We ran r²SCAN ΔSCF on r²SCAN+rVV10 geometries on a surface Cu atom (bonded to 9 Cu, and to Ni of the adsorbate; level with the adsorbate-free surface's top heavy atom; one of 3 alike) beside the adsorbed product of the step Ni(CO)4 → Ni(CO)3* + CO* on clean (111) surface of copper (adsorbed at an areal density of 1.14/nm²) (remark: its lab check passed, but had no case like this; the product may have lower forms) and found that its binding energy of the Cu 2p3/2 photoemission line (zero at the Fermi level, calibrated using one measured line) is 932.63 eV, its Cu 2p3/2 relative binding energy (substrate line set to zero) is -0.17 eV, its ΔBE_initial(Cu 2p3/2) vs. substrate peak is -0.19 eV and its Cu 2p3/2 core-level shift from the substrate line (final-state part only) is 0.02 eV.